Calculated properties

formula, system, theory, remark, result
fluorinated rutile SnO2 (110) facet with 9.3 × 10¹⁴ F atoms/cm², "ligand transfer F* + AlCl(CH3)2 → CH3* + AlFCl(CH3), which hands CH3 to a top Sn atom (originally bonded to 5 O and 1 F), 1.29 nm² supercell", transition-state theory on HSE06-D3(BJ)//r2SCAN+rVV10, r2SCAN+rVV10 missed its lab check on barriers; a barrierless path may exist; a higher saddle may lie on the way; a lower path may exist; much of the barrier may be the way back from a partly reacted state; other bonds change too; sensitive to the slab's thickness; the path was followed in a higher electronic state, log10 of the reaction rate per free site (s⁻¹) from the gas at 1 Torr and 350 °C -0.7
OH adsorbed on the Ir (211) facet, -, rev-vdW-DF2, -, "Bader charge on the adsorbate (net) -0.41 e; ΔWF on adsorption, 1.09 nm² per adsorbate -0.12 eV; largest harmonic frequency of the adsorbed species 3590 cm⁻¹"
decomposition of surface-bound CoH(PF3)3 to surface-bound CoH(PF3)2 and PF3 on silicon-terminated CoSi2(111), -, r2SCAN+rVV10//rev-vdW-DF2, this method puts whole depositions too far uphill, ΔE_rxn (species adsorbed separately) -1.37 eV
"[In(OH)2(H2O)4]⁺(aq) → [In(OH)2(H2O)3]⁺(aq) step (octahedral → TBP, both in the singlet state)", stoichiometry completed with H₂O(l), r2SCAN-D4/SMD//B3LYP-D4 with no outer waters, not checked against measurements, standard free energy change ΔG° at 25 °C 16.2 kJ mol⁻¹